{"compound": "amorphous form of Ga₂O₃", "system": "O atom (bonded to 3 Ga; 2.84 Å from the defect) at an O vacancy (charge 0; the missing O was bonded to 3 Ga; nearest metals Ga at 1.4 Å, Ga at 1.7 Å, Ga at 2.3 Å, Ga at 3.0 Å and Ga at 3.6 Å)", "method": "LAK on r²SCAN geometries", "remark": "such values missed their lab check; a learned potential made the glass", "C_Q(¹⁷O) [MHz]": 4.61}
{"compound": "Na/In co-substituted wurtzite ZnO with cation-site fractions of 16.7% Na and 16.7% In", "system": "stress-free, one quasi-random Zn32Na8In8O48 cell", "method": "HSE06", "remark": "the same calculation in r2SCAN+rVV10 missed its lab check", "in-plane optical dielectric constant (perpendicular to c)": 3.68, "high-frequency relative permittivity ε∞ along c": 3.73}
{"compound": "low quartz (SiO₂)", "system": "C–Na defect pair (C_O–Naᵢ), in its lowest form at each charge", "method": "HSE06", "remark": "not checked against measurements", "(0/−) defect level above the top of the valence band [eV]": 4.33, "pressure dependence of the (0/-1) level above EV, d(ET − EV)/dP [meV/GPa]": 1, "rate of change with pressure of EC − ET for the (0/-1) level [meV/GPa]": 104}
{"compound": "the reaction Ti(CH3CH(CH3)O)4* → Ti(CH3CH(CH3)O)3* + CH3CH(CH3)O* on Si/Ti-terminated C54-TiSi2(131) (axes a < b < c)", "method": "harmonic transition-state theory on RPBE//rev-vdW-DF2", "remark": "the barrier may be too low, as DFT didn't follow the whole path", "decadic logarithm of the forward rate coefficient in s⁻¹ at 200 °C": 12.5, "decadic logarithm of the forward rate coefficient in s⁻¹ at 300 °C": 12.5, "decadic logarithm of the forward rate coefficient in s⁻¹ at 400 °C": 12.6, "300 °C reverse rate constant per site at unit coverages, log10(k/s⁻¹)": -4.5, "log10 of the reactive sticking probability at 300 °C": -0.5}
{"compound": "the reaction Ru(Me-amd)2(CO)2* → Ru(CH3NC(CH3)NCH2)(Me-amd)(CO)2* + H* on Ru(10-15) precovered with 10.6 B per nm²", "system": "1.69 nm² cell, Me-amd: N,N'-dimethylacetamidinate", "method": "optB88-vdW//rev-vdW-DF2", "remark": "the same calculation in rev-vdW-DF2 missed its lab check on clean surfaces' barriers; the barrier may be far too high, as the path may not begin at the reactant's lowest pose; the surface itself rearranges; the search may have missed a lower arrangement of the layer; it binds differently on the clean surface", "TS energy shift, covered minus clean surface, gas-referenced [eV]": 2.14}
{"compound": "wurtzite AlN", "space_group": "P63mc", "system": "Sc on Al's site next to interstitial H, net spin 1 μB at charge 0 and 0 μB at charge -1", "method": "HISS + one-dimensional multiphonon theory with HSE06 coupling", "remark": "one charge is never the lowest (negative U); such values missed their lab check badly, and real capture can be far faster", "electron-capture cross section of the 0 charge state at 300 K, direct multiphonon process [cm²]": 1.8e-23}
{"compound": "ferroelectric LiTaO3", "space_group": "R3c", "system": "interstitial Pd", "method": "r2SCAN", "remark": "the spin is unsure; a lower state may be missing; the guest may have taken a host atom's site", "number of singly occupied orbitals in the +4 charge state": 0.0, "number of singly occupied orbitals in the +3 charge state": 1, "number of singly occupied orbitals in the +2 charge state": 2, "number of singly occupied orbitals in the +1 charge state": 1, "number of singly occupied orbitals in the 0 charge state": 0.0, "Pd local moment for q = +3 (PAW sphere) [μB]": 0.61}
{"compound": "Al1 Sc1", "space_group": "Pm-3m, #221", "system": "Ca-for-Al substitution (Ca_Al)", "method": "RPBE on r²SCAN geometries", "remark": "not checked against measurements", "heat of solution of calcium (references: bulk Ca and bulk Al) [eV]": 2.06}
{"compound": "W(110)-(2×1)-O (θ = 1/2, 3-fold hollow sites)", "system": "Cl atom (in Cl3Hf; bonded to Hf; one of 2 alike) of reacted HfCl4 (split into Cl3Hf (on O and W) and Cl (on W)), coverage 0.88 per nm²", "method": "PBEsol ΔSCF on r²SCAN+rVV10 geometries", "remark": "not checked against measurements; other products may be lower", "ΔBE(Cl 2p3/2) vs. Cl bonded to Hf in HfCl₄(g) (adsorbate-free surface work function Φ added) [eV]": -2.32}
{"compound": "the reaction CH3CH2I* → C2H5* + I* on Rh(111) precovered with 1.9 (EtCp) per nm²", "system": "1.57 nm² cell", "method": "r²SCAN+rVV10//rev-vdW-DF2", "remark": "the same calculation in rev-vdW-DF2 missed its lab check on clean surfaces' barriers; the slab's lower magnetic state isn't used; the clean surface's cell may differ in width", "TS energy shift, covered minus clean surface, gas-referenced [eV]": 0.30}
{"compound": "InAs", "space_group": "F-43m", "system": "cleavage on the (111) plane, cut between atomic planes 2.65 Å apart, with In outermost on one side and As on the other", "method": "r2SCAN", "remark": "may depend on the slab's thickness", "unrelaxed cleavage energy at full separation [J m-2]": 2.183}
{"compound": "amorphous Ga-Zn oxide (Ga:Zn = 1:5)", "system": "O atom (bonded to 2 Ga and 1 Zn; 3.95 Å from the defect) at interstitial H (charge -1; as H on metal; nearest metals Zn at 1.6 Å, Zn at 1.7 Å, Zn at 2.8 Å, Zn at 3.1 Å and Zn at 3.2 Å)", "method": "r2SCAN", "remark": "not checked against measurements; a learned potential made the glass; usually not the lowest form at this charge; includes a lasting rearrangement of the glass; without the cell's charged background, about 0.2 eV higher per unit of positive charge; with the core hole its sign may differ", "ΔEB(O 1s, initial state) with respect to the pristine-film O average [eV]": 0.13, "initial-state O 1s core-level shift (CLS) from the same atom's binding energy in the pristine structure [eV]": 0.10}
{"compound": "H_i near the a-HfO₂/a-Al₂O₃ interface", "system": "1.0 Å into the amorphous Al2O3 from interface 1, bonded to 1 O at charge +1, bonded to 1 Al + 1 Hf at charge -1", "method": "r2SCAN", "remark": "one site in one model; the H stays a proton, with its electrons on the stack's own atoms; the same calculation in HSE06 missed its lab check", "Hubbard U of the defect level, U_eff, with q = 0 as the middle charge state [eV]": -2.61}
{"compound": "the product complex of the gas-phase abstraction Cu(acac)2 + O → Cu(CH3C(O)CHC(CH2)O)(acac) + OH", "system": "quartet; acac: acetylacetonate", "method": "ωB97X-D3(BJ)", "C–H distance (bond broken in the reaction) [angstrom]": 3.60, "Mayer bond order for the carbon–hydrogen bond that undergoes cleavage in the reaction": 0.00, "distance between the O and H atoms that become bonded in the reaction [angstrom]": 0.99, "MBO(O–H) for the bond formed during the reaction": 0.95}
{"compound": "alpha-quartz GeO₂", "system": "Al–P defect pair (Al_Ge–P_Ge), charge 0, C1 symmetry, local vibrational mode: the 2nd highest of 12, mainly a stretch of O-P", "method": "r2SCAN", "remark": "its lab check passed, but had no case like this", "harmonic wavenumber [cm-1]": 1065, "harmonic vibrational frequency with ¹⁸O substituted for ¹⁶O at an O site 1.55 Å from the defect P atom [cm-1]": 1021}
{"compound": "InGaZnO₄ (amorphous, quench rate = 3 K/ps)", "system": "Zn atom (bonded to 4 O; 3.72 Å from the defect) at an O vacancy holding one H (charge -1; as H on metal; the missing O was bonded to 1 In, 1 Ga and 1 Zn; nearest metals Ga at 1.6 Å, In at 1.9 Å, Zn at 1.9 Å, Ga at 3.2 Å and In at 3.5 Å)", "method": "LAK on r²SCAN geometries", "remark": "such values missed their lab check; a learned potential made the glass; metals trap two of the electrons, and in HSE06 such forms are almost never as stable as charge +1; includes a lasting rearrangement of the glass", "⁶⁷Zn NQCC (C_Q) [MHz]": -34.4}
{"compound": "m-ZrO₂", "system": "Si–Ti defect pair (Si_Zr–Ti_Zr), charge -1, spin 1/2, about C1 symmetry, nucleus: Ti with 7 O at 2.01 to 2.37 Å and 1 Si at 2.84 Å, part of the defect and with the most spin", "method": "DD-PBE0 on HSE06 geometries", "Voronoi spin population of the atom [electrons]": 0.896}
{"compound": "GaAs(110) slab, initially bare, with H surface coverage of 1.5 atoms per square nanometre", "system": "reaction 1/2 H2(g) → H(surface), 1.35 nm² cell", "method": "r²SCAN+rVV10", "remark": "this method missed its lab check on metals", "integral reaction energy at this coverage, averaged from zero coverage [eV]": -0.09}
{"compound": "polar orthorhombic (Pca21) ZrO2 with Nd on 6.25% of the cation sites and compensating vacancies on 1.56% of the O sites", "system": "(111) film at +2% biaxial strain, one quasi-random Zr30Nd2O63 cell", "method": "PBEsol", "remark": "not checked against measurements", "a lattice parameter [angstrom]": 5.317, "b [angstrom]": 5.117, "unit-cell parameter c [angstrom]": 5.140}
{"compound": "θ-Al₂O₃", "system": "Ga–vacancy defect pair (Ga_Al–V_Al), charge -2, spin 1/2, on the Al site with 4 O at a mean 1.77 Å and the Al site with 4 O at a mean 1.77 Å, about C1 symmetry, nucleus: O with 4 Al at 1.80 to 2.04 Å, 2.6 Å from the atom with the most spin", "method": "HSE06", "¹⁷O HFC principal value Aii (lowest in magnitude) [MHz]": -1.45, "intermediate-magnitude principal value of the ¹⁷O hyperfine tensor [MHz]": -1.50, "largest-magnitude principal value of the ¹⁷O hyperfine tensor [MHz]": -19.3, "core spin-polarisation contribution to A_iso(¹⁷O) [MHz]": 4.58}
{"compound": "GeH4 adsorbed on Ge(100)-(2×1), with one H on each dimer atom", "system": "coverage 0.78 per nm², intact", "method": "rev-vdW-DF2//r²SCAN+rVV10", "remark": "not checked against measurements", "electronic adsorption energy ΔE_ads, exothermic negative [eV]": -0.19}
{"compound": "SiHMe3 adsorbed on Si(111), with one CH3 on each top Si atom", "system": "coverage 0.87 per nm², intact", "method": "HSE06-D3//r²SCAN+rVV10", "remark": "not checked against measurements", "electronic adsorption energy ΔE_ads, exothermic negative [eV]": -0.31}
{"compound": "Zn2SnO4 (P4122) with Hf on 3.12% of the Zn sites (7.7×10²⁰ cm⁻³)", "system": "periodic array of neutral dopants, site beside 6 O, at the undoped r2SCAN lattice, no spin-orbit coupling", "method": "TASK on r²SCAN geometries", "remark": "not checked against measurements", "penetration of the Fermi level into the conduction band [eV]": 1.276}
{"compound": "amorphous In-Ga-Zn oxide (In:Ga:Zn = 1:3:6)", "system": "O atom (bonded to 1 In, 1 Ga and 1 Zn; 3.24 Å from the defect) at interstitial H (charge -1; as H on metal; nearest metals Zn at 1.6 Å, Zn at 1.8 Å, Zn at 2.6 Å, Ga at 2.9 Å and Ga at 3.4 Å)", "method": "HSE06 on r²SCAN geometries", "remark": "such values missed their lab check; a learned potential made the glass; usually not the lowest form at this charge; includes a lasting rearrangement of the glass", "C_Q(¹⁷O) [MHz]": 4.30}